Q: What does HISS give for a Si dangling bond with three N back-bonds and added SH near the Si3N4 interface on the polar faces of GaN (depth 5.1 Å in a-Si3N4 from interface 2 with the N face (000-1) of GaN) (remark: one site in one model; the site was built around H, so may be tight; a lower structure may be missing; the passivant also bonds to other atoms; its rebonding leaves an atom further out short of a bond; its depth differs with its charge; not checked against measurements)?
A: The passivation reaction energy (negative if exothermic) exchanging atoms with orthorhombic S8 and H2 molecules (Fermi level at mid-gap of GaN) is -1.74 eV and the passivation reaction energy (negative if exothermic) from H2S, releasing 1/2 H2 (Fermi level at mid-gap of GaN) is -1.24 eV.